First-principles data

* Sn2Pb3Si3 (R3m, No. 160): r2SCAN meta-GGA electronic density of states near the Fermi level (within about 0.2 eV) 0.413 states/eV per atom
* delta′-NbN (P63/mmc): WC+SOC electronic density of states near the Fermi level (within about 0.2 eV) 0.211 states/eV per atom, average vF 4.426 10⁵ m/s
* HfMoSi (Fmmm, No. 69): HSE06 hybrid DFT electronic density of states near the Fermi level (within about 0.2 eV) 0.519 states/eV per atom
* Ti3Sn (Pm-3m, No. 221), uniaxial strain ε = -0.5% along [111]: HSEsol electronic density of states near the Fermi level (within about 0.2 eV) 0.819 states/eV per atom, energy relative to the unstrained structure 0.349 meV atom⁻¹, stress along the uniaxial loading direction (positive for tension) -1.325 GPa
* VWRhAg (Pmmm, No. 47): r2SCAN meta-GGA electronic density of states near the Fermi level (within about 0.2 eV) 0.708 states/eV per atom, average vF 3.976 10⁵ m/s, GH 100.1 GPa, VRH Young's modulus 263.0 GPa, VRH Poisson's ratio 0.314, longitudinal sound velocity vl (polycrystalline) 5.412 km s⁻¹
* NiCu2Zn (P4/mmm, No. 123): DFT-LDA electronic density of states near the Fermi level (within about 0.2 eV) 0.277 states/eV per atom, average vF 6.612 10⁵ m/s
* WAlO4 (Cmmm, No. 65): r2SCAN meta-GGA electronic density of states near the Fermi level (within about 0.2 eV) 0.158 states/eV per atom
* PtNiCu6 (P4/mmm): DFT-LDA electronic density of states near the Fermi level (within about 0.2 eV) 0.514 states/eV per atom
* CaMgAgGa (F-43m, No. 216): DFT-LDA electronic density of states near the Fermi level (within about 0.2 eV) 0.458 states/eV per atom, average vF 7.481 10⁵ m/s
* PdAuAgGa (I-4m2, No. 119): optPBE-vdW electronic density of states near the Fermi level (within about 0.2 eV) 0.400 states/eV per atom, average vF 7.538 10⁵ m/s
* Zr3SiS (Cmcm, No. 63): HSE06 hybrid DFT electronic density of states near the Fermi level (within about 0.2 eV) 0.294 states/eV per atom
* CaPdNiP2 (I-4m2), +3.6% uniaxial strain along [001]: rSCAN electronic density of states near the Fermi level (within about 0.2 eV) 0.471 states/eV per atom
* Ba2PtAu (Amm2, No. 38), at 1.5 GPa: HSE06 hybrid DFT electronic density of states near the Fermi level (within about 0.2 eV) 0.490 states/eV per atom, average vF 5.511 10⁵ m/s
* BaPt2In2 (I4/mmm, No. 139): HSE06 hybrid DFT electronic density of states near the Fermi level (within about 0.2 eV) 0.488 states/eV per atom
* Ti2WPt (Fm-3m, No. 225), with the lattice vectors of Ti2WCu: HSE06 hybrid DFT electronic density of states near the Fermi level (within about 0.2 eV) 0.178 states/eV per atom
* MgZn8 (I4/mmm, No. 139): GGA-PBEsol electronic density of states near the Fermi level (within about 0.2 eV) 0.280 states/eV per atom
* hcp Ga: WC electronic density of states near the Fermi level (within about 0.2 eV) 0.389 states/eV per atom, average vF 15.80 10⁵ m/s
* Pd2AuIn3 (P-3m1): DFT-LDA electronic density of states near the Fermi level (within about 0.2 eV) 0.251 states/eV per atom
* Sc2Mn2CoNi3 (Fmmm, No. 69): r2SCAN meta-GGA electronic density of states near the Fermi level (within about 0.2 eV) 0.385 states/eV per atom, degree of spin polarisation around EF -31.54 %, highest spin moment of any atom 3.851 μB
* La4Au3Zn (P4/mmm), at 8 GPa: HSE06 hybrid DFT electronic density of states near the Fermi level (within about 0.2 eV) 0.637 states/eV per atom
* Ba2CuO3 (Immm, No. 71), uniaxial strain ε = +0.5% along [001]: r2SCAN meta-GGA electronic density of states near the Fermi level (within about 0.2 eV) 0.115 states/eV per atom, energy relative to the unstrained structure 0.175 meV atom⁻¹, stress along the uniaxial loading direction (positive for tension) 0.632 GPa
* Ti2RuNiAl2 (P-6m2): HSE06 hybrid DFT electronic density of states near the Fermi level (within about 0.2 eV) 0.469 states/eV per atom
* Co2NiAl (P4/mmm, No. 123), uniaxial strain ε = -2% along [110]: r2SCAN+rVV10 electronic density of states near the Fermi level (within about 0.2 eV) 0.650 states/eV per atom, average vF 2.601 10⁵ m/s, degree of spin polarisation around EF -63.15 %, highest spin moment of any atom 1.659 μB
* ordered Ti3In0.5Ga0.5 (P-6m2, No. 187): HSE06 hybrid DFT electronic density of states near the Fermi level (within about 0.2 eV) 0.383 states/eV per atom
* Nb2CuCS2 (P3m1): GGA-PBEsol electronic density of states near the Fermi level (within about 0.2 eV) 0.279 states/eV per atom, free-carrier plasma energy averaged over all directions 3.903 eV, ωp (basal plane) 4.621 eV, c-axis Drude plasma frequency 1.733 eV, ρ0λ averaged over transport directions 18.23 10⁻¹⁶ Ω m², basal-plane ρλ 13.23 10⁻¹⁶ Ω m²
* TaNi6Ga (P-6m2, No. 187): DFT-LDA electronic density of states near the Fermi level (within about 0.2 eV) 0.441 states/eV per atom
* BaAg2Sn2 (I4/mmm, No. 139), +1.5% equibiaxial strain in (100): r2SCAN meta-GGA electronic density of states near the Fermi level (within about 0.2 eV) 0.365 states/eV per atom, energy relative to the unstrained structure 4.156 meV atom⁻¹, direction-averaged in-plane stress σip (positive for tension) 1.589 GPa
* δ-WN, +5.4% [1-100]/[11-20] shear strain: r2SCAN meta-GGA electronic density of states near the Fermi level (within about 0.2 eV) 0.510 states/eV per atom, average vF 7.119 10⁵ m/s, energy relative to the unstrained structure 23.24 meV atom⁻¹, σ_shear 13.06 GPa
* CaScAg2Pb2 (P-3m1, No. 164): GGA-PBEsol electronic density of states near the Fermi level (within about 0.2 eV) 0.529 states/eV per atom, GH 23.34 GPa, VRH Young's modulus 61.15 GPa, elastic constant C11 114.0 GPa, elastic constant C12 54.62 GPa, elastic constant C13 32.14 GPa
* Pd7Cu (Fm-3m, No. 225): HSE12+SOC (remark: doubtful) electronic density of states near the Fermi level (within about 0.2 eV) 0.976 states/eV per atom
* NiSn2 (Fm-3m, No. 225): r2SCAN meta-GGA electronic density of states near the Fermi level (within about 0.2 eV) 0.361 states/eV per atom
* Ba2Zn4Bi3P (C222, No. 21), +3% equibiaxial strain in (001): r2SCAN+SOC (remark: doubtful) electronic density of states near the Fermi level (within about 0.2 eV) 0.247 states/eV per atom, energy relative to the unstrained structure 12.11 meV atom⁻¹